First-principles data

PBEsol predicts that monoclinic cadmium zinc tungsten oxide CdZnW₂O₈ (P2, no. 3) (-3% equibiaxial strain in (001), other strain components zero) has a strain energy per atom of 22.96 meV atom⁻¹ and a mean in-plane stress (negative in compression) of -10.83 GPa.
SevenNet-l3i5 (machine-learned potential) predicts that K2CoI4 (P21/m) (+0.8% biaxial strain in the (001) plane) has a strain energy per atom of 0.184 meV atom⁻¹ and a mean in-plane stress (negative in compression) of 0.085 GPa.
PBE gives tetragonal Mg₂SnSiAs₄ (I4̄, no. 82) (-1% (110) biaxial strain) (remark: doubtful: it includes the strain energy of another functional's geometry) a strain energy per atom of 6.842 meV atom⁻¹.
SevenNet-l3i5 (machine-learned potential) gives tetragonal ordered Ge₀.₅Si₂.₅N₄ (I4̄, no. 82) (uniaxial strain ε = -0.75% along [110]) a strain energy per atom of 0.616 meV atom⁻¹ and a uniaxial stress (tension positive) of -2.670 GPa.
PW91 predicts that stannite-type Cu₂HgSiTe₄ (uniaxial strain ε = -0.75% along [110]) has a strain energy per atom of 0.295 meV atom⁻¹ and a uniaxial stress (tension positive) of -0.420 GPa.
PBEsol predicts that orthorhombic lithium metatitanate (Immm, no. 71) (+1.12% [001]/[100] shear strain) has a strain energy per atom of 0.139 meV atom⁻¹ and a shear stress τ of 0.455 GPa.
GFN1-xTB (tight binding) predicts that rhombohedral ordered GaP₀.₂As₀.₈ (R3m, no. 160) (+1% (0001) biaxial strain) has a strain energy per atom of 1.719 meV atom⁻¹ and a mean in-plane stress (negative in compression) of 1.166 GPa.
PBEsol gives α-silicon nitride (-1.5% (0001) biaxial strain) (remark: doubtful) a strain energy per atom of 7.256 meV atom⁻¹.
EAM (force field) gives Fe2Co2PtNi (Amm2) (+2% biaxial strain in the (001) plane, other dimensions held) a strain energy per atom of 11.48 meV atom⁻¹ and a mean in-plane stress (negative in compression) of 7.582 GPa.
Vashishta (force field) gives alpha-quartz SiO2 (P3121) (-1.5% biaxial strain in the (0001) plane) a strain energy per atom of 1.365 meV atom⁻¹ and a mean in-plane stress (negative in compression) of -1.179 GPa.
PBE+D3(BJ) predicts that monoclinic Sn₂GeSe₆ (C2/m, no. 12) (+1.2% (001) biaxial strain) has a strain energy per atom of 1.502 meV atom⁻¹ and a mean in-plane stress (negative in compression) of 0.829 GPa.
PBE gives tetragonal lead barium zirconium oxide PbBaZr₂O₆ (P4/mmm, no. 123) (uniaxial strain ε = -1% along [100]) a strain energy per atom of 1.172 meV atom⁻¹ and a uniaxial stress (tension positive) of -2.574 GPa.
SevenNet-l3i5+D3(BJ) (machine-learned potential) gives monoclinic Cs₃BrI₂ (C2/m, no. 12) (+1% (010) biaxial strain) a strain energy per atom of 0.602 meV atom⁻¹ and a mean in-plane stress (negative in compression) of 0.206 GPa.
r²SCAN predicts that hexagonal cadmium zinc oxide CdZn₂O₃ (P6₃mc, no. 186) (uniaxial strain ε = +2.4% along [0001]) has a strain energy per atom of 3.379 meV atom⁻¹ and a uniaxial stress (tension positive) of 3.552 GPa.
PBEsol predicts that monoclinic indium gallium aluminum oxide In₂GaAlO₆ (Cm, no. 8) (+4.5% (001) biaxial strain) has a strain energy per atom of 28.32 meV atom⁻¹ and a mean in-plane stress (negative in compression) of 8.194 GPa.
GFN1-xTB (tight binding) predicts that 4H-SiC (P63mc) (-1% uniaxial strain along [0001]) has a strain energy per atom of 1.520 meV atom⁻¹ and a uniaxial stress (tension positive) of -4.344 GPa.